Calculated properties

| crystal | symmetry | method | remark | result |
|---|---|---|---|---|
| BaLaO6Ti2 | P4/mmm | r2SCAN | - | mean spins with what they induce (Ti) 0.19 μB |
| CrF6In2Li | Fm-3m | r2SCAN+U | - | mean spins with what they induce (Cr) 3 μB |
| Br8CuK3Na3 | C2/m | r2SCAN+U+rVV10 | - | mean spins with what they induce (Cu) 1 μB |
| Ca2GdO6Ru | Pc | r2SCAN | - | mean spins with what they induce (Gd) 7 μB; mean spins with what they induce (Ru) 3 μB |
| NiHfCl6 | P-31c | r2SCAN+U+rVV10 | - | mean spins with what they induce (Ni) 2 μB |
| C12H10MnN2O6 | C2/c | r2SCAN+rVV10 | - | mean spins with what they induce (Mn) 5 μB |
| Cl6FFeNa4 | F-43m | r2SCAN+U+rVV10 | - | mean spins with what they induce (Fe) 5 μB |
| CrIr6W | P-6m2 | r2SCAN | - | mean spins with what they induce (Cr) 1.4 μB |
| AgNiPd2O6 | C2/m | r2SCAN | - | mean spins with what they induce (Ni) 1 μB |
| CaCrF6 | R-3 | r2SCAN+U | - | mean spins with what they induce (Cr) 2 μB |
| GdO3V | Pc | r2SCAN | - | mean spins with what they induce (Gd) 6.96 μB; mean spins with what they induce (V) 1.8 μB |
| AuPt6Rh | C2/m | r2SCAN | - | mean spins with what they induce (Rh) 1.12 μB |
| F6GaV | R-3 | r2SCAN+U | - | mean spins with what they induce (V) 2 μB |
| ZnMnGe2O6 | C2/c | r2SCAN+U | - | mean spins with what they induce (Mn) 5 μB |
| Cr2O7Sr2 | C2/m | r2SCAN+U | - | mean spins with what they induce (Cr) 1 μB |
| Cs2VBr5 | I4mm | r2SCAN+U+rVV10 | - | mean spins with what they induce (V) 2 μB |
| Hf2V3Ge | P63/mmc | r2SCAN | - | mean spins with what they induce (V) 1.26 μB |
| YHg2 | P6/mmm | r2SCAN | - | mean spins with what they induce (Y) 0.22 μB |
| SeTeV | C2/m | r2SCAN | - | mean spins with what they induce (V) 1.35 μB |
| Ni5Ru | Cmmm | r2SCAN | - | mean spins with what they induce (Ru) 1.66 μB |
| O8P2SnV | P2_1/m | r2SCAN+U | - | mean spins with what they induce (V) 3 μB |
| KMoO6Te | P-31c | r2SCAN | - | mean spins with what they induce (Mo) 0.80 μB |
| Cu(IO3)2 | P21/m | r2SCAN+rVV10 | - | mean spins with what they induce (Cu) 1 μB |
| Br4CoRbTl | P2_1/m | r2SCAN+U+rVV10 | - | mean spins with what they induce (Co) 3 μB |
| B3CoLaO7 | Cmme | r2SCAN+U | - | mean spins with what they induce (Co) 3 μB |
| LiCoAs | P4/nmm | r2SCAN | With all its spins parallel, the crystal lies 9.1 meV per spin above this order in r2SCAN, which is far less than in the model. So its spins don't follow the model, and none of these values can be relied on | mean spins with what they induce (Co) 0.86 μB |
| CrRh6Ti | P4/mmm | r2SCAN | - | mean spins with what they induce (Cr) 1.9 μB |
| SrCrSn2F8 | Pmmm | r2SCAN+U | - | mean spins with what they induce (Cr) 4 μB |
| FeInLi2O14P4 | P1 | r2SCAN+U | - | mean spins with what they induce (Fe) 5 μB |
| GaNiO4Tl | Imma | r2SCAN+U | - | mean spins with what they induce (Ni) 2 μB |
| Cu3FeNa4O8 | R-3m | r2SCAN+U | - | mean spins with what they induce (Cu) 2 μB; mean spins with what they induce (Fe) 5 μB |
| BaIr3Zn2 | P6/mmm | r2SCAN | - | mean spins with what they induce (Ir) 0.25 μB |